rev-vdW-DF2 gives the reaction Sc(Me-amd)Cp2(g) + 4 Al(CH3)3(g) → Al3Sc(s) + AlCp(g) + CpH(g) + CH3NCCH2(g) + 6 C2H4(g) + HCN(g) + 7 H2(g) (Me-amd: N,N'-dimethylacetamidinate) (remark: this method missed its lab check, putting depositions too far uphill) an electronic energy of reaction of 12.77 eV, a Gibbs free energy of reaction at 200 °C and 1 bar partial pressure of each gas of 4.78 eV, a Gibbs free energy of reaction at 300 °C and 1 bar partial pressure of each gas of 3.41 eV and a Gibbs free energy of reaction at 400 °C and 1 bar partial pressure of each gas of 2.05 eV.
optB88-vdW//rev-vdW-DF2 gives the reaction 2 Al(C2H5)3(g) + 1/2 [NiCl2]2(g) → Ni(s) + 2 Al(C2H5)2Cl(g) + C2H4(g) + C2H6(g) (remark: this method missed its lab check, putting depositions too far uphill) an electronic energy of reaction of -3.11 eV, a Gibbs free energy of reaction at 200 °C and 1 bar partial pressure of each gas of -3.95 eV, a Gibbs free energy of reaction at 300 °C and 1 bar partial pressure of each gas of -4.12 eV and a Gibbs free energy of reaction at 400 °C and 1 bar partial pressure of each gas of -4.28 eV.
rev-vdW-DF2 gives the reaction Ir(C2H4)2Cp(g) + 4 AlH(CH3)2(g) → IrAl(s) + AlCp(g) + 2 Al(CH3)3(g) + 2 C2H4(g) + H2(g) + 2 CH4(g) (remark: this method missed its lab check, putting depositions too far uphill) an electronic energy of reaction of -4.36 eV, a Gibbs free energy of reaction at 200 °C and 1 bar partial pressure of each gas of -5.69 eV, a Gibbs free energy of reaction at 300 °C and 1 bar partial pressure of each gas of -6.00 eV and a Gibbs free energy of reaction at 400 °C and 1 bar partial pressure of each gas of -6.29 eV.
r²SCAN+rVV10//rev-vdW-DF2 predicts that the reaction Ru(cymene)(tmm)(g) + 28 O3(g) → Ru(s) + 14 CO2(g) + 10 H2(g) + 28 O2(g) (cymene: p-cymene, tmm: trimethylenemethane) (remark: this method missed its lab check, putting depositions too far uphill) has an electronic energy of reaction of -103.62 eV, a Gibbs free energy of reaction at 200 °C and 1 bar partial pressure of each gas of -119.78 eV, a Gibbs free energy of reaction at 300 °C and 1 bar partial pressure of each gas of -122.87 eV and a Gibbs free energy of reaction at 400 °C and 1 bar partial pressure of each gas of -125.94 eV.
RPBE//rev-vdW-DF2 gives the reaction Rh(acac)(cod)(g) + 24 H2O(g) → Rh(s) + 13 CO2(g) + 67/2 H2(g) (acac: acetylacetonate, cod: 1,5-cyclooctadiene) (remark: this method missed its lab check, putting depositions too far uphill) an electronic energy of reaction of 10.58 eV, a Gibbs free energy of reaction at 200 °C and 1 bar partial pressure of each gas of -6.85 eV, a Gibbs free energy of reaction at 300 °C and 1 bar partial pressure of each gas of -9.23 eV and a Gibbs free energy of reaction at 400 °C and 1 bar partial pressure of each gas of -11.69 eV.
rev-vdW-DF2 predicts that the reaction Mo(PhMe)2(g) + 7 chd(g) → Mo(s) + 28/3 C6H6(g) + 8 H2(g) (chd: 1,3-cyclohexadiene) (remark: this method missed its lab check, putting depositions too far uphill) has an electronic energy of reaction of -1.60 eV, a Gibbs free energy of reaction at 200 °C and 1 bar partial pressure of each gas of -8.49 eV, a Gibbs free energy of reaction at 300 °C and 1 bar partial pressure of each gas of -9.59 eV and a Gibbs free energy of reaction at 400 °C and 1 bar partial pressure of each gas of -10.71 eV.
r²SCAN+rVV10//rev-vdW-DF2 gives the reaction Ti(N(CH3)2)4(g) + Al(CH3)3(g) + 7/2 H2(g) → TiAl(s) + 4 HN(CH3)2(g) + 3 CH4(g) (remark: this method missed its lab check, putting depositions too far uphill) an electronic energy of reaction of -1.32 eV, a Gibbs free energy of reaction at 200 °C and 1 bar partial pressure of each gas of -1.55 eV, a Gibbs free energy of reaction at 300 °C and 1 bar partial pressure of each gas of -1.73 eV and a Gibbs free energy of reaction at 400 °C and 1 bar partial pressure of each gas of -1.88 eV.
rev-vdW-DF2 gives the reaction Co(iPr-dad)2(g) + 2 SiH2I2(g) → CoSi2(s) + 2 CH3CH(CH3)NCCHNC(CH3)CH3(g) + 4 H2(g) + 4 I(g) (iPr-dad: 1,4-diisopropyl-1,4-diazabutadiene) (remark: this method missed its lab check, putting depositions too far uphill) an electronic energy of reaction of 9.05 eV, a Gibbs free energy of reaction at 200 °C and 1 bar partial pressure of each gas of 4.24 eV, a Gibbs free energy of reaction at 300 °C and 1 bar partial pressure of each gas of 3.36 eV and a Gibbs free energy of reaction at 400 °C and 1 bar partial pressure of each gas of 2.46 eV.
rev-vdW-DF2 predicts that the reaction 5 RhF6(g) + 13 SiH3CH3(g) → Rh5Si3(s) + 10 SiF3CH3(g) + 39/2 H2(g) + 3 CH3(g) (remark: this method missed its lab check, putting depositions too far uphill) has an electronic energy of reaction of -77.34 eV, a Gibbs free energy of reaction at 200 °C and 1 bar partial pressure of each gas of -85.87 eV, a Gibbs free energy of reaction at 300 °C and 1 bar partial pressure of each gas of -87.48 eV and a Gibbs free energy of reaction at 400 °C and 1 bar partial pressure of each gas of -89.12 eV.
RPBE//rev-vdW-DF2 gives the reaction Ni(iPr-amd)2(g) + Si2H6(g) → NiSi2(s) + 2 CH3CH(CH3)NC(CH3)NC(CH3)CH3(g) + 4 H2(g) (iPr-amd: N,N'-diisopropylacetamidinate) (remark: this method missed its lab check, putting depositions too far uphill) an electronic energy of reaction of -0.99 eV, a Gibbs free energy of reaction at 200 °C and 1 bar partial pressure of each gas of -4.00 eV, a Gibbs free energy of reaction at 300 °C and 1 bar partial pressure of each gas of -4.54 eV and a Gibbs free energy of reaction at 400 °C and 1 bar partial pressure of each gas of -5.08 eV.
RPBE//rev-vdW-DF2 gives the reaction Ir(acac)(CO)2(g) + 9/4 N2H4(g) → Ir(s) + 4 CO(g) + 2 H2(g) + 9/4 N2(g) + 3 CH4(g) (acac: acetylacetonate) (remark: this method missed its lab check, putting depositions too far uphill) an electronic energy of reaction of -0.41 eV, a Gibbs free energy of reaction at 200 °C and 1 bar partial pressure of each gas of -6.82 eV, a Gibbs free energy of reaction at 300 °C and 1 bar partial pressure of each gas of -7.93 eV and a Gibbs free energy of reaction at 400 °C and 1 bar partial pressure of each gas of -9.04 eV.
rev-vdW-DF2 gives the reaction 3 Rh(C2H4)2Cp(g) + 4 SiH3N(CH3)2(g) → Rh3Si4(s) + 3 CpH(g) + 4 CH3NCH2(g) + 6 C2H4(g) + 13/2 H2(g) (remark: this method missed its lab check, putting depositions too far uphill) an electronic energy of reaction of 1.23 eV, a Gibbs free energy of reaction at 200 °C and 1 bar partial pressure of each gas of -7.89 eV, a Gibbs free energy of reaction at 300 °C and 1 bar partial pressure of each gas of -9.57 eV and a Gibbs free energy of reaction at 400 °C and 1 bar partial pressure of each gas of -11.24 eV.